Compound  Symmetry  System  Functional  Remark  Result
Na on Cu's site in amorphous Cu50Zr50  -  mean over sites  RPBE on r2SCAN geometries  not checked against measurements; a learned potential made the glass; some hops differ from the host atom's; only 1 site gave a value; sites were chosen for an easy hop of the host's atom  E_bind to an adjacent Cu vacancy (> 0 for attraction) 0.11 eV
Cl2 on the pristine bixbyite In2O3 (111) surface  -  coverage 0.56 per nm², reacted: split into Cl (on O) and Cl (on In), 1 Cl-Cl bond opened  r2SCAN+rVV10  not checked against measurements; other products may be lower  energy change on reactive adsorption of the gas-phase molecule (negative if exothermic) -2.07 eV
diamond cubic Si  Fd-3m  Ga on Si's site next to Pt on Si's site, charge -1  DFT-r2SCAN  such values missed their lab check; the ground state's spin is unsure; one k-point can split like atoms by about 0.3 eV; the frozen core may make Si's shifts 10 to 20% too large  mean initial-state Si 2p binding energy shift of 2 atoms at 4.0 Å from the defect centre, relative to the pristine crystal -0.40 eV; Si 2p BE(defective) − BE(pristine), initial state only, 2-atom mean for the lower-valued of 2 kinds of site at 4.1 Å from the defect centre -0.41 eV; initial-state ΔE_B(Si 2p) w.r.t. perfect crystal (one atom at r = 4.1 Å from defect center, higher-valued of 2 site types at this r) -0.33 eV; initial-state ΔE_B(Si 2p), defective minus perfect crystal, for a single atom 4.7 Å from the defect centre (lower signed value of 2 site types there) -0.31 eV; mean Si 2p BE shift vs. defect-free bulk in the initial-state approximation (2 atoms 4.7 Å from the defect centre, higher-valued of 2 groups at this distance) -0.20 eV
tetragonal tantalum trialuminide  I4/mmm  D0_22, (001)[010] shear superposed on 8 GPa hydrostatic pressure, other stresses relaxed, stress and strain counted from the hydrostatically loaded cell  DFT-r2SCAN  -  effective elastic constant of the slowest sound wave at shear strain γ = 14% 53.3 GPa; effective elastic constant of the slowest sound wave at shear strain γ = 21% 22.8 GPa
an extra Mo atom in hydrogenated amorphous silicon nitride (SiN:H) with 20% H  -  charge 0, mean over cells' lowest sites  HSE06 on r2SCAN geometries  not checked against measurements; the glass is a bond-switching model; the glass settled further in some cells  solution energy relative to a free Mo atom -2.73 eV
gaseous Rh(PH2)(CO)4  -  -  ωB97X-D3(BJ)  -  dipole moment 1.68 D
InGaZnO4 (amorphous, surface OH: 6.9 nm⁻²)  -  band of the antisymmetric Ga-O stretch of O bonded to three Ga and Zn (mixed with the Zn-O stretch of O bonded to three Ga and Zn; one mode per cell) at the reacting site before the step O-GaMe2* + H2O → O-GaMe(OH)* + CH4 (earlier: GaMe3 binds at O-H and loses Me as CH4), slab model with a cell area of 1.2 nm²  DFT-PBEsol  one small patch, and a learned potential made the glass  mean bond length ⟨r⟩ of the stretching bonds 2.019 angstrom
amorphous Ga-Zn-O with Ga:Zn = 1:2  -  O atom (of a hydroxyl; neighbours Ga at 1.90 Å (which has 4 O), Ga at 2.24 Å (5 O), Zn at 2.28 Å (4 O); H at 0.979 Å; 0.98 Å from the defect) at interstitial H (charge +1; as a hydroxyl; nearest metals Ga at 2.4 Å, Zn at 2.5 Å, Zn at 2.5 Å, Zn at 2.7 Å and Zn at 2.7 Å), spectral broadening 1 eV, measured ZnO peak used as the energy calibration standard  LAK with a full core hole on r2SCAN geometries  such values missed their lab check; a learned potential made the glass; includes a lasting rearrangement of the glass  oxygen K-edge XAS onset (0.25 Mb cross-section threshold) 533.85 eV; centre of gravity of the oxygen K-edge X-ray absorption spectrum over 528–548 eV 539.50 eV; photon energy at the only peak of the oxygen K-edge X-ray absorption spectrum 538.5 eV
amorphous Ga-Zn-O with Ga:Zn = 1:1  -  Zn atom (bonded to 5 O; to 4 O without the defect; 2.38 Å from the defect) at interstitial H (charge -1; as a hydroxyl; nearest metals Zn at 2.4 Å, Zn at 2.5 Å, Ga at 2.6 Å, Ga at 2.8 Å and Zn at 3.0 Å)  LAK on r2SCAN geometries  such values missed their lab check; a learned potential made the glass; metals trap two of the electrons; includes a lasting rearrangement of the glass  ⁶⁷Zn quadrupole coupling constant (C_Q) -21.7 MHz
hydroxylated monoclinic HfO2(-111) surface (2.3 terminal OH/nm², 2.3 bridging OH/nm²)  -  surface Hf atom (bonded to 6 O, and to Cl of the adsorbate; 1.9 Å below the adsorbate-free surface's top heavy atom; one of 3 alike) beside reacted GeCl4 (split into Cl3Ge (on Hf and O) and Cl (on Hf)), adsorbed at a surface density of 0.76 × 10¹⁴ per cm²  PBEsol ΔSCF on r2SCAN+rVV10 geometries  its lab check passed, but had no case like this; other products may be lower; less sure for a transition metal in a compound  Hf 4f7/2 CLS relative to the substrate component 0.07 eV
RuCp2 adsorbed on fluorinated anatase TiO2(001), with 4.7 terminal F per nm²  -  associative (non-dissociative) adsorption at 0.78 nm⁻²  r2SCAN+rVV10  not checked against measurements; the real surface's reconstruction is left out  E_slab+ads − E_slab − E_ads,free -0.85 eV
gas-phase Ti(CH3CH(CH3)O)4 + HCOOH → Ti(CH3CH(CH3)O)3(HCOO) + CH3CH(CH3)OH  -  -  ωB97X-D3(BJ)  -  length of the newly formed Ti–O bond in the first product 1.99 angstrom; Mayer bond index for the Ti-O bond formed in the first product 0.88; net atomic charge of Ti in the first product by Hirshfeld partitioning 0.61 e; H–O internuclear separation for the new bond in the second-listed product 0.96 angstrom; H–O Mayer bond order in the second product (new bond) 0.98
W2N  I41/amd  free-standing 0.48 nm diameter [110] nanowire, 9 atoms per repeat, as W6N3, 300 K, current along the wire  RPBE on rescaled r2SCAN geometries  not checked against measurements; partly reconstructed from the ideal cut; functionals differ widely on its moments  conductance in the ballistic limit (Fermi energy shifted by -0.2 eV) 1.75 G₀; conductance in the ballistic limit (Fermi energy shifted by -0.1 eV) 1.09 G₀; conductance in the ballistic limit (Fermi energy shifted by +0.1 eV) 0.944 G₀; conductance in the ballistic limit (Fermi energy shifted by +0.2 eV) 0.641 G₀
Ge dangling bond back-bonded to three Si atoms near the SiO2/relaxed Si0.75Ge0.25(001) interface  -  0.5 Å into the Si0.75Ge0.25 from interface 2, total charge 0, reaction: Ge• + NH3 → Ge-NH2 + H  RPBE  one path at one site in one model; the bonds that change differ from those named; the released atom ends up bonded, not free; the products have a lower arrangement; not checked against measurements  reverse activation energy 0.36 eV
outward diffusion of nitrogen at the ferromagnetic Co(0001) surface  -  5 N adatoms per cell (10.5 per nm²), the least tightly bound one going from its lowest-energy absorbed state 2.15–4.3 Å deep to the lowest-energy one up to 2.15 Å deep, the rest staying on the surface  RPBE + harmonic transition-state theory on rescaled rev-vdW-DF2 geometries and vibrations  not checked against measurements  log10 k (k in s⁻¹) at 200 °C 0.4; log10 k (k in s⁻¹) at 300 °C 2.6; log10 k (k in s⁻¹) at 400 °C 4.2
4H-carborundum  P6_3mc  defect pair of F incorporated on the C sublattice and vanadium incorporated on the Si sublattice, 4H polytype, charge 0, spin 1, on the hexagonal site of Si and the quasi-cubic site of C, about Cs symmetry, nucleus: V with 1 F at 1.95 Å and 3 C at 1.99 to 2.01 Å, part of the defect and with the most spin  PBEsol on HSE06 geometries  transition-metal guests' couplings missed their lab check; the orbital term is left out, and may be large  isotropic ⁵¹V hyperfine coupling constant -44.4 MHz; axial anisotropy (A_∥ − A_iso)/2 of the ⁵¹V hyperfine tensor -35.5 MHz
an O vacancy in amorphous In-Ta oxide (In:Ta = 5:1)  -  mean over sites  HISS  a learned potential made the glass; not checked against measurements; single trapped electrons weren't searched, and may be lower in hybrids; at some sites another trap is over 1 eV lower  trap depth of ε(+2/0) below the CBM, no hop between the two charge states 0.32 eV
Pca2₁ Hf0.75Zr0.25O2 with 6.25% Sc on cation sites, compensated by vacancies on 1.56% of O sites  -  zero external stress, single Hf23Zr7Sc2O63 SQS cell, concerted ferroelectric switching via tetragonal geometry  r2SCAN+rVV10  -  average anion displacement during polarization switching, measured against the cations 0.544 angstrom; effective charge of an anion over its travel -1.95 e
wurtzite ZnO  P63mc  Cr on Zn's site, charge +1, 3 unpaired electrons, no free-carrier scattering, 1e20 defects/cm³  PBEsol (partly with r2SCAN force constants) + T-matrix and Boltzmann transport  the same calculation in r2SCAN missed its lab check on dopants that give free carriers; the defect's scattering is probably a little low; leaves out scattering by the defect's spin or reorientation; the force constants are rough; sensitive to a small gap between the defect's levels  mean phonon-defect scattering rate τ⁻¹ at 1.5 THz from the force-constant perturbation V_K alone 19 ns⁻¹; mean phonon-defect scattering rate τ⁻¹ at 2 THz from the force-constant perturbation V_K alone 57 ns⁻¹; mean phonon-defect scattering rate τ⁻¹ at 3 THz from the force-constant perturbation V_K alone 57 ns⁻¹; mean phonon-defect scattering rate τ⁻¹ at 4 THz from the force-constant perturbation V_K alone 43 ns⁻¹
reaction Ir(MeCp)(cod)* → Ir(cyclo[CCH2CH2CHCHCH2CH2CH])(MeCp)* + H* on Ir(211) precovered with 1.1 (MeCp) per nm²  -  1.82 nm² cell, cod: 1,5-cyclooctadiene  optB88-vdW//rev-vdW-DF2  the same calculation in rev-vdW-DF2 missed its lab check on clean surfaces' barriers; an adsorbate's ring lies on the surface, and has nearly left its metal  E_a from the adsorbed reactant 0.39 eV
Ge dangling bond with two Ge and one O back bonds near the Ge(001)/HfO2 interface  -  0.4 Å into the Ge from interface 2, the lower (001) face of Ge against HfO2, total charge 0, reaction: Ge-H + H′2 → Ge-H′ + HH′  r2SCAN+rVV10 + transition-state theory with a kT/h prefactor  one path at one site in one model; an end point may not be fully relaxed; more than one step, with one saddle converged; not checked against measurements  log10 k_r (s⁻¹, ZPE-corrected, T = 125 °C) 5.7; log10 k_r (s⁻¹, ZPE-corrected, T = 400 °C) 8.9
cubic Ga7AlAs8  F-43m  Mo incorporated on the Al sublattice, ordered alloy, chemical potentials referenced to the elemental phases  r2SCAN with HSE06 band edges  not checked against measurements  E_form (E_F at midgap) 2.92 eV; thermodynamically stable charge state at E_F = E_VBM + E_g/2 1 e
α-cristobalite SiO2(101) with 4.9 single silanols per nm²  -  reaction O-H* + Si2Cl6 + NMe3 → O-Si(SiCl3)Cl2* + NMe3·HCl (first ligand exchange; SiCl3 = trichlorosilyl), 1.63 nm² cell  HSE06-D3(BJ)//r2SCAN+rVV10  not checked against measurements; other bonds change too  ΔE from infinitely separated reactants to infinitely separated products -1.42 eV; reaction energy ΔE_r before product desorption, referenced to the separated reactants -2.85 eV; desorption energy of the gas-phase product 1.43 eV
Ge–Ge bond breaking in Ge(OH)3–GeH3 by hydrolysis under acid (H3O⁺) in aqueous medium, a molecular model of germanium  -  associative pathway, 3 additional explicit waters, etchant concentration 1 mol/L  ωB97M-V/SMD//B3LYP-D4  this method missed its lab check; probably too high, as the hydronium must stay beside the bond  electronic energy of the post-reaction complex with respect to the separated reactants -23.2 kJ/mol